Calculated properties

* TaSi₃Ge₄ [Amm2]: GFN1-xTB (tight binding) lowest optical phonon frequency at Γ (imaginary shown as negative) 25.66 cm^-1
* Ba₃S₂Se [P6̄m2]: DFT-PBEsol lowest optical phonon frequency at Γ (imaginary shown as negative) 53.16 cm^-1, ⟨ε∞⟩ 5.208, static refractive index n(0) averaged over directions 2.282, linear birefringence (e-ray index minus o-ray index) 0.071
* BiCuSeO [P4/nmm], -1% biaxial strain in the (110) plane: DFT-PBEsol lowest optical phonon frequency at Γ (imaginary shown as negative) 52.41 cm^-1
* SrPbHf2O6 [P4/mmm]: SevenNet-l3i5 (machine-learned potential) lowest optical phonon frequency at Γ (imaginary shown as negative) -91.46 cm^-1
* NaSr₂AsI₂ [P6̄m2]: DFT-PBEsol lowest optical phonon frequency at Γ (imaginary shown as negative) 37.73 cm^-1
* Hg₂STe [P3m1]: DFT-PBEsol lowest optical phonon frequency at Γ (imaginary shown as negative) 16.46 cm^-1
* Mn₂OS [P4̄m2]: PET-OMat-S (machine-learned potential) lowest optical phonon frequency at Γ (imaginary shown as negative) 129.8 cm^-1
* In₃GaSe₄ [I4̄2m], (001) in-plane biaxial strain of +1%: CHGNet 0.3.0 (machine-learned potential) lowest optical phonon frequency at Γ (imaginary shown as negative) -67.00 cm^-1
* IrRuNi₂Si₄ [Pm]: PET-OMat-S (machine-learned potential) lowest optical phonon frequency at Γ (imaginary shown as negative) 121.0 cm^-1
* WRe₂ [Fmmm]: DFT-r2SCAN lowest optical phonon frequency at Γ (imaginary shown as negative) 34.94 cm^-1
* TlBiSe2 [R-3m]: SevenNet-l3i5 (machine-learned potential) lowest optical phonon frequency at Γ (imaginary shown as negative) 38.09 cm^-1
* InAlPAs [P3m1], +4.5% [112̄0] uniaxial strain, lateral dimensions fixed: DFT-PBE lowest optical phonon frequency at Γ (imaginary shown as negative) 69.59 cm^-1
* WZrS4 [P-3m1]: PBE+D3(BJ) lowest optical phonon frequency at Γ (imaginary shown as negative) 15.79 cm^-1
* LaScAl₂O₆ [R32]: DFT-PBE lowest optical phonon frequency at Γ (imaginary shown as negative) -200.9 cm^-1, ⟨ε∞⟩ 4.688, static refractive index n(0) averaged over directions 2.165, linear birefringence (e-ray index minus o-ray index) -0.046
* MgZnO₂ [Cmmm], (001) in-plane biaxial strain of +1.6%: PBE+D3 lowest optical phonon frequency at Γ (imaginary shown as negative) 45.35 cm^-1
* Si₅C₃ [P4̄3m], (001) in-plane biaxial strain of +3%: PET-OMat-S (machine-learned potential) lowest optical phonon frequency at Γ (imaginary shown as negative) 253.8 cm^-1
* CoRuSn4 [P4/mmm]: MACE-MPA-0 (machine-learned potential) lowest optical phonon frequency at Γ (imaginary shown as negative) 63.50 cm^-1
* ZrO2 [P42/nmc]: revPBE lowest optical phonon frequency at Γ (imaginary shown as negative) 54.19 cm^-1
* Cd4HgS2Te3 [Cm]: MACE-MPA-0 (machine-learned potential) lowest optical phonon frequency at Γ (imaginary shown as negative) 19.37 cm^-1
* InGaO3 [R3c], +1.5% uniaxial strain along [0001]: MACE-MPA-0 (machine-learned potential) lowest optical phonon frequency at Γ (imaginary shown as negative) 125.5 cm^-1
* SiGe [R3̄m], +3% [112̄0] uniaxial strain, lateral dimensions fixed: GFN1-xTB (tight binding) lowest optical phonon frequency at Γ (imaginary shown as negative) 71.78 cm^-1
* InGa₃Se₄ [P3m1], +2.4% uniaxial strain parallel to [112̄0]: PBE+D3(BJ) lowest optical phonon frequency at Γ (imaginary shown as negative) 19.88 cm^-1
* Bi2Pd [I4/mmm], -3.6% uniaxial strain along [110]: DFT (LDA) lowest optical phonon frequency at Γ (imaginary shown as negative) 34.43 cm^-1
* Ni₂BiSb [P6̄m2]: SevenNet-0 (machine-learned potential) lowest optical phonon frequency at Γ (imaginary shown as negative) 81.54 cm^-1
* hexagonal-diamond Ge [P63/mmc], at 4.5 GPa: DFT-r2SCAN lowest optical phonon frequency at Γ (imaginary shown as negative) 51.02 cm^-1
* SmMn2Si2 [I4/mmm], -2% biaxial strain in the (001) plane: DFT-PBEsol lowest optical phonon frequency at Γ (imaginary shown as negative) 158.8 cm^-1
* silicon [Ia3̄], (001) in-plane biaxial strain of -2%: DFT-PBE lowest optical phonon frequency at Γ (imaginary shown as negative) 146.3 cm^-1
* Ca2SbTaO6 [I4/m]: MACE-MPA-0 (machine-learned potential) lowest optical phonon frequency at Γ (imaginary shown as negative) -183.1 cm^-1
* AgInPCl [P3m1]: revPBE lowest optical phonon frequency at Γ (imaginary shown as negative) 28.99 cm^-1
* HgSnCO [R3m], under +5.4% shear between [11̄00] and [0001]: PBE+D3 lowest optical phonon frequency at Γ (imaginary shown as negative) 34.02 cm^-1
* MgZn3O4 [P3m1], -1% uniaxial strain along [0001]: DFT-PBEsol lowest optical phonon frequency at Γ (imaginary shown as negative) 76.86 cm^-1
* GeGa₂Se₂Te₂ [I4̄m2]: SevenNet-0 (machine-learned potential) lowest optical phonon frequency at Γ (imaginary shown as negative) -119.2 cm^-1